DFT results

In2CS in I-42d (+4.5% uniaxial strain along [110]) was studied in WC, where its mean atomic volume equals 20.7 A^3/atom.
Within MACE-MPA-0 (machine-learned potential), Fe₃Ir₃Co₈ in #65 (+1.5% axial strain in the [010] direction) is found to have a mean atomic volume of 12.1 A^3/atom.